{"formula": "Mn2Pd9Al", "sg": "#123", "case": "neutral Pd vacancy (site 1 of 4), 48-atom cell", "xc": "r2SCAN", "density of states within about 0.4 eV of the Fermi level [states/eV per atom]": 0.714, "spin polarisation near the Fermi level [%]": -12.79, "net spin moment of the cell [μB]": 38.53, "largest spin moment on one atom [μB]": 4.268}
{"formula": "Nb4ZnSi", "sg": "#124", "case": "(101) surface, 3.9 Å film", "xc": "r²SCAN+SOC", "remark": "doubtful: it includes the strain energy of another functional's geometry", "surface energy [J/m²]": 2.2}
{"formula": "MgSn4ZnO6", "sg": "#8", "case": "nanosheet, 1 layer", "xc": "rVV10", "remark": "doubtful", "ionization potential [eV]": 5.1}
{"formula": "LiCdI3", "sg": "#12", "case": "nanosheet, 2 layers", "xc": "HSE06+D3", "computed band gap [eV]": 3.8}
{"formula": "B5N4As", "sg": "Imm2", "case": "Al substituting for B (next to 3 N), 1 in 25", "xc": "SOGGA", "density of states within about 0.4 eV of the Fermi level [states/eV per atom]": 0.034}
{"formula": "Sc2SiGeO7", "sg": "#74", "xc": "PBEsol", "computed band gap [eV]": 3.6}
{"formula": "Nb2FeB2", "sg": "#127", "xc": "HSE12s", "density of states within about 0.4 eV of the Fermi level [states/eV per atom]": 0.224, "spin polarisation near the Fermi level [%]": -3.09, "largest spin moment on one atom [μB]": 3.321}
{"formula": "Pt4In", "sg": "#87", "case": "(100) surface, 6.3 Å film", "xc": "HSE06", "remark": "doubtful: it includes the strain energy of another functional's geometry", "surface energy [J/m²]": 1.7}
{"formula": "MgScPt", "sg": "#62", "case": "(001) surface, 12.4 Å film", "xc": "HISS", "computed band gap [eV]": 0.0}
{"formula": "Pb4SSe2Te", "sg": "#160", "case": "(11-20) surface, 4.3 Å film", "xc": "PBEsol", "ionization potential [eV]": 4.8}
{"formula": "BiSb", "sg": "R3m", "xc": "RPA@r²SCAN", "energy of mixing from Bi and Sb in the R-3m structure [meV/atom]": -8.594}
{"formula": "In3Al2P2As3", "sg": "#44", "case": "(100) surface, 4.1 Å film", "xc": "HSE06", "ionization potential [eV]": 5.7}
{"formula": "Ba4Si2Te7S", "sg": "#6", "xc": "PBEsol", "energy of formation [eV per atom]": -1.1}
{"formula": "MgHg3SeTe3", "sg": "#160", "case": "(11-20) surface, 11.3 Å film", "xc": "r2SCAN", "electron affinity [eV]": 4.4}
{"formula": "Ni2Au3CuSn6", "sg": "P-3m1", "xc": "r²SCAN+SOC", "density of states within about 0.4 eV of the Fermi level [states/eV per atom]": 0.380}
{"formula": "In6AsSb5", "sg": "#99", "case": "Cd substitutional on In (next to 2 In and 8 Sb), 1 in 12", "xc": "HSE06", "density of states within about 0.4 eV of the Fermi level [states/eV per atom]": 0.316}
{"formula": "VMo3", "case": "(010) surface slab, about 9 Å thick ({110} on the underlying cubic axes), with Nb for the outermost V", "xc": "r2SCAN", "remark": "doubtful", "density of states within about 0.2 eV of the Fermi level [states/eV per atom]": 0.716}
{"formula": "V11Ru", "sg": "#71", "case": "(001) surface, 18.7 Å film", "xc": "PET-MAD-S 1.6 (machine-learned potential)", "surface energy [J/m²]": 2.9}
{"formula": "In3BiTe4", "sg": "#139", "case": "(100) surface, 9.4 Å film", "xc": "HISS", "remark": "doubtful: it includes the strain energy of another functional's geometry", "surface energy [J/m²]": 0.2}
{"formula": "HfZr4Ti2N7", "sg": "#160", "case": "C substitutional on N (site 2 of 7), 14.3% C", "xc": "SOGGA11", "density of states within about 0.4 eV of the Fermi level [states/eV per atom]": 0.346}
{"formula": "NiV2S4", "sg": "#12", "case": "(010) surface, 4.8 Å film", "xc": "HSE06", "work function [eV]": 5.3}
{"formula": "ScGe3", "sg": "#63", "case": "(001) surface, 3.8 Å film", "xc": "LDA", "work function [eV]": 4.3}
{"formula": "Pb4SnSSe4", "sg": "#160", "case": "(11-20) surface, 6.4 Å film", "xc": "r2SCAN", "electron affinity [eV]": 3.9}
{"formula": "MgLa2TiO6", "sg": "#12", "case": "neutral antisite Mg on the La sublattice, 30-atom cell", "xc": "HSE06", "computed widest gap near the Fermi level [eV]": 2.556, "computed gap between filled and empty levels [eV]": 2.407, "net spin moment of the cell [μB]": 1, "largest spin moment on one atom [μB]": 0.472}
{"formula": "Ir", "sg": "R-3m", "case": "(10-11) surface, 11.7 Å film", "xc": "SG4", "work function [eV]": 5.4, "lab value": "Ir (Fm-3m): work function = 5.27 eV (thermionic)"}
{"formula": "MgCd3Zn2O6", "sg": "#6", "case": "Sb substitutional on Mg, 1 in 4", "xc": "r2SCAN", "computed widest gap near the Fermi level [eV]": 0.739, "computed gap between filled and empty levels [eV]": 0.000}
{"formula": "CsRbLi2Cd2Te4", "sg": "#21", "xc": "PBEsol", "bulk modulus [GPa]": 20}
{"formula": "Pb3SnS4", "sg": "R-3m", "case": "neutral Sn vacancy, 32-atom cell, from the pure elements", "xc": "PBEsol", "defect formation energy [eV]": 1.7}
{"formula": "Ca3Pd4Al4", "sg": "#121", "case": "neutral Ca vacancy (site 2 of 2), 33-atom cell", "xc": "r2SCAN", "density of states within about 0.4 eV of the Fermi level [states/eV per atom]": 0.461}
{"formula": "Sn4BiTe5", "sg": "#87", "case": "(110) surface, 21.1 Å film", "xc": "PET-MAD-S 1.6 (machine-learned potential)", "surface energy [J/m²]": 0.2}
{"formula": "ScRuNiSi2", "sg": "#119", "case": "neutral Ru vacancy, 25-atom cell, from the pure elements", "xc": "PBEsol", "defect formation energy [eV]": 1.5}
{"formula": "InGa4As4Sb", "sg": "#44", "case": "(010) surface, 8.3 Å film", "xc": "PBEsol+D3", "electron affinity [eV]": 3.8}